DFT results

crystal; case; functional; remark; log10 of the ZPE-corrected forward rate constant in s⁻¹ at 125 °C; log10 of the ZPE-corrected forward rate constant in s⁻¹ at 400 °C; log10 kr (s⁻¹, ZPE-corrected, T = 125 °C); log10 kr (s⁻¹, ZPE-corrected, T = 400 °C)
SiO2/Si(110) interface; Si dangling bond (backed by three Si, a centre of the Pb family) near the interface, 0.9 Å into the Si from interface 1, total charge 0, reaction: Si• + HCl → Si-Cl + H; LC-ωPBE + transition-state theory with a kT/h prefactor; "one path at one site in one model; the released atom ends up bonded, not free; not checked against measurements"; 10.1; 11.5; -3.2; 3.6